When Al2Co3Ir2Pt in Pmmm (-1% (001) biaxial strain) is calculated with DFT-r2SCAN, the maximum distance from Ir to its first-shell neighbors is 2.736 Å and the strain along the (001) plane normal is 1.141 %.

We ran DFT-HSE06 on CaMgRb2Sb2 in P-4m2 and found that its calculated bandgap is 1.77 eV.

When O8Pb5Si in P-1 is calculated with LAK (remark: doubtful), the directionally averaged hole effective mass (harmonic mean) is 1.140 mₑ.

When C2N4O4S3 in C2/c is calculated with SCAN+rVV10, the me* is 3.36 mₑ.

When MoS3Sr in Pm-3m (under 1.5 GPa) is calculated with BEEF-vdW, the density of states within about 0.2 eV of the Fermi energy is 0.551 states/eV per atom.

We ran TASK on AgAlGa4Se8 in P-42m and found that its calculated direct band gap is 1.707 eV.

When Co2Si3TiZr2 in Cmc21 is calculated with HISS, the calculated bandgap is 0.00 eV.

We ran SevenNet-0 (machine-learned potential) on BaGeHg in P63/mmc and found that its C44 is 11.48 GPa, its ν (Hill average) is 0.351, its polycrystalline longitudinal sound velocity is 2.615 km s⁻¹, its polycrystalline transverse sound velocity is 1.254 km s⁻¹ and its elastic Debye temperature θD is 132.9 K.